First-principles data

Al3Ni in Pnma, randomly placed Ni vacancies, 6.2 per 100 lattice sites, or 25% of the Ni sites by PBEsol => shortest distance from Ni to the nearest Ni 3.58 Å, shortest distance from Ni to the nearest Al 2.35 Å, shortest distance from Al to the nearest Al 2.61 Å
CoAl in Pm-3m by RPBE on rescaled PBEsol geometries (remark: not checked against measurements) => bulk ballistic conductance per area at 300 K (along [100]) 0.467 ×10¹⁵ S/m²
the reaction cyclo[CH(CH2CH3)CH2CH2CH2CH2]* → cyclo[C(CH2CH3)CH2CH2CH2CH2]* + H* on Ru(0001) by rev-vdW-DF2 => C-H distance in the transition state (breaking bond) 1.59 Å, magnitude of the transition state's imaginary frequency (rigid slab) 908 cm-1, net Bader charge on the adsorbate in the transition state -0.14 e, zero-point correction to the forward barrier -0.18 eV
Y-substituted rutile TiO₂ with interstitial hydrogen (16-f.u. supercell, 1 Y_Ti, 1 H_i), most stable of the configurations tested, unstressed, P1 space group by HSE06 on r2SCAN+rVV10 geometries (remark: not checked against measurements; the rutile cell can't hold a distortion that may lower it) => calculated band gap 3.48 eV
(321) twin boundary in θ-CuAl2 by RPBE (remark: not checked against measurements) => grain boundary energy 0.367 J/m²
HfO2 in Pca21, In migration by the interstitial mechanism, path: the lowest for long-range travel along one line, charge +3 by HSE06 (remark: depends on the cell's size; not checked against measurements) => migration barrier 2.51 eV, migration volume (positive if pressure raises the barrier) 0.9 Å³, slope of the migration barrier with tensile biaxial strain in the (001) plane 3 meV/%, slope of the migration barrier with tensile strain under uniaxial stress along [100] -25 meV/%
gaseous C2F3Br, name: bromotrifluoroethylene by binary-encounter-Bethe (BEB) theory on Hartree-Fock orbitals with an ωB97M-V threshold (remark: not checked against measurements) => electron-impact ionization rate coefficient (Maxwellian electrons, kT = 2 eV) 1.6e-16 m³/s, electron-impact ionization rate coefficient (Maxwellian electrons, kT = 3 eV) 1.3e-15 m³/s, electron-impact ionization rate coefficient (Maxwellian electrons, kT = 5 eV) 9e-15 m³/s, electron-impact ionization rate coefficient (Maxwellian electrons, kT = 10 eV) 5.1e-14 m³/s
aqueous oxidation of the Si-H bond of Si(OSiH3)(SiH3)2-H (a cluster model of silicon's native oxide) by peracetic acid, 3 extra explicit H2O, [etchant] = 1 M, multistep oxidation pathway by ωB97M-V/SMD//B3LYP-D4 (remark: this method missed its lab check) => gas-phase electronic part of the Gibbs energy barrier at 25 °C 93.8 kJ/mol, continuum solvation part of the Gibbs energy barrier at 25 °C -47.9 kJ/mol, zero-point part of the Gibbs energy barrier at 25 °C 1.7 kJ/mol, thermal enthalpy part of the Gibbs energy barrier at 25 °C -2.0 kJ/mol, entropic (-TΔS) part of the Gibbs energy barrier at 25 °C 60.4 kJ/mol
elementary step AlH₃* + * → AlH₂* + H* on Mo(110) by optB88-vdW//rev-vdW-DF2 (remark: the same calculation in rev-vdW-DF2 missed its lab check) => activation barrier from the adsorbed reactant 0.36 eV, energy of the transition state relative to the gas-phase reactant -2.73 eV
amorphous In-Ga-Zn-O (In:Ga:Zn = 1:4:1), O vacancy (charge +1; the missing O was bonded to 1 In and 2 Ga; nearest metals In at 1.6 Å, Ga at 2.6 Å, Ga at 3.1 Å, Zn at 3.3 Å and Ga at 3.4 Å) by r2SCAN (remark: not checked against measurements; a learned potential made the glass; this form is never the stable one in HSE06) => standard deviation of the whole ESR pattern from In, Ga and H hyperfine splittings 694.8 mT, standard deviation of the whole ESR pattern from In, Ga and H hyperfine splittings (without the nucleus that adds most) 17.1 mT, participation ratio of the spin (as a share of a cell of about 170 atoms) 0.023
Si–O bond cleavage in Si(OH)₂F-OSiH₃ (a cluster model of SiO₂) by H₃PO₄ together with H₃O⁺ in aqueous solution, 3 additional explicit water molecules, 1 M preassociated etchant, associative pathway by ωB97M-V/SMD//B3LYP-D4 (remark: this method missed its lab check) => electronic energy of the reactant complex relative to the separated reactants -51.0 kJ/mol, electronic energy of the first transition state relative to the separated reactants (Si-O forms) -32.6 kJ/mol, electronic energy of the first intermediate relative to the separated reactants (adduct) -46.9 kJ/mol, electronic energy of the second transition state relative to the separated reactants (2 H transfers) -4.9 kJ/mol, electronic energy of the second intermediate relative to the separated reactants (adduct) -9.2 kJ/mol, electronic energy of the third transition state relative to the separated reactants (Si-O breaks) -11.3 kJ/mol
a free-standing (101) film of 6 cation layers cut from tetragonal (P42/nmc) Hf0.5Zr0.5O2, indexed on a 3.6 × 3.6 × 5.2 Å cell, Hf and Zr in alternate planes, bare, doped with 2 Gd for Hf and 1 O vacancy per 45 Å² cell, dopants in the second cation layer by r2SCAN+rVV10 (remark: this method missed its lab check; the doped film is only metastable with the dopants in the middle) => segregation energy from the film's middle (negative if favorable) -0.511 eV per Gd